HSEsol run on CsCuTe (space group Pmma) finished: magnetization M = 0.00 Bohr magnetons per atom
DFT-r2SCAN run on Ba3Mo2O7 (space group I4/mmm) finished: magnetization M = 0.00 Bohr magnetons per atom
DFT-r2SCAN run on Th2Tc3CoSi4 (space group Ibam) finished: magnetization M = 0.00 Bohr magnetons per atom
DFT-r2SCAN run on Fe14Ni5Ge10 (space group Amm2) (remark: the magnetic order is undecided) finished: magnetization M = 0.54 Bohr magnetons per atom
r2SCAN+rVV10 run on Na3HI2 (space group Pnma) finished: magnetization M = 0.00 Bohr magnetons per atom
DFT-r2SCAN run on ScAlSF4 (space group P4/mmm) finished: magnetization M = 0.00 Bohr magnetons per atom
DFT-r2SCAN run on Ti5N4 (space group C2/c) finished: magnetization M = 0.00 Bohr magnetons per atom
DFT-r2SCAN run on NH4Mg3AlSi3O10(OH)2 (space group P21) finished: magnetization M = 0.00 Bohr magnetons per atom
DFT-r2SCAN run on Pt3Te8 (space group P-3m1) finished: magnetization M = 0.00 Bohr magnetons per atom
DFT-r2SCAN run on TaNi5Be2 (space group P4/mmm) finished: magnetization M = 0.00 Bohr magnetons per atom
DFT-r2SCAN run on BaCa9Ir20 (space group P-3m1) finished: magnetization M = 0.00 Bohr magnetons per atom
r2SCAN+rVV10 run on AlSb3 (space group P63mc) finished: magnetization M = 0.00 Bohr magnetons per atom
DFT-r2SCAN run on BeGeN2 (space group Pbam) finished: magnetization M = 0.00 Bohr magnetons per atom
DFT-r2SCAN run on Sc4NiSb4 (space group P-43m) finished: magnetization M = 0.00 Bohr magnetons per atom
DFT-r2SCAN run on Ti3B2N2 (space group R-3m) finished: magnetization M = 0.00 Bohr magnetons per atom
DFT-r2SCAN run on V5Cu4 (space group Fmmm) finished: magnetization M = 0.00 Bohr magnetons per atom
DFT-r2SCAN run on Ca2Ge3O8 (space group C2/m) finished: magnetization M = 0.00 Bohr magnetons per atom
DFT-r2SCAN run on Re2Al2GeSi (space group Amm2) finished: magnetization M = 0.00 Bohr magnetons per atom
DFT-r2SCAN run on Nb4O5N3 (space group Cm) finished: magnetization M = 0.00 Bohr magnetons per atom
DFT-r2SCAN run on Cu7Si2 (space group Cmcm) finished: magnetization M = 0.00 Bohr magnetons per atom
DFT-r2SCAN run on PbAl4O8 (space group C2/m) finished: magnetization M = 0.00 Bohr magnetons per atom
DFT-r2SCAN run on TaHg2Ga (space group P4/mmm) finished: magnetization M = 0.00 Bohr magnetons per atom
DFT-PBEsol run on RbNi6In3Sb2 (space group P-3m1) finished: magnetization M = 0.00 Bohr magnetons per atom
r2SCAN+rVV10 run on Ge10Se17F6 (space group C2) finished: magnetization M = 0.00 Bohr magnetons per atom
r2SCAN+U run on Sr14Ni7O27 (space group Immm) finished: magnetization M = 0.04 Bohr magnetons per atom
r2SCAN+rVV10 run on HgCdS2 (space group P3m1) finished: magnetization M = 0.00 Bohr magnetons per atom
r2SCAN+rVV10 run on AlTaO4 (space group C2/m) finished: magnetization M = 0.00 Bohr magnetons per atom
r2SCAN+rVV10 run on Ba5As3O (space group I4/mcm) finished: magnetization M = 0.00 Bohr magnetons per atom
DFT-r2SCAN run on AlB3C3 (space group R-3c) finished: magnetization M = 0.00 Bohr magnetons per atom
r2SCAN+U run on Mg5MnO6 (space group C2/m) finished: magnetization M = 0.00 Bohr magnetons per atom
DFT-r2SCAN run on Ca2Ta2O7 (space group Fd-3m) finished: magnetization M = 0.00 Bohr magnetons per atom
r2SCAN+rVV10 run on Cs3SiB11H2 (space group Cmcm) finished: magnetization M = 0.00 Bohr magnetons per atom